Computed values

With HSE06+SOC, we obtain for CB electrons in CuBO2 (I-42d, No. 122) a Seebeck coefficient at 900 K and a carrier concentration of 1e+18 cm⁻³ of -552 μV K⁻¹, a Seebeck coefficient at 900 K and a carrier concentration of 1e+19 cm⁻³ of -356 μV K⁻¹ and a Seebeck coefficient at 900 K and a carrier concentration of 1e+20 cm⁻³ of -171 μV K⁻¹. With HSE06, we obtain for p-type conduction in PrAgPb (P63mc, No. 186) a Seebeck coefficient at 900 K and a carrier concentration of 1e+18 cm⁻³ of -28 μV K⁻¹, a Seebeck coefficient at 900 K and a carrier concentration of 1e+19 cm⁻³ of -28 μV K⁻¹, a Seebeck coefficient at 900 K and a carrier concentration of 1e+20 cm⁻³ of -22 μV K⁻¹ and a Seebeck coefficient at 900 K and a carrier concentration of 1e+21 cm⁻³ of 30 μV K⁻¹.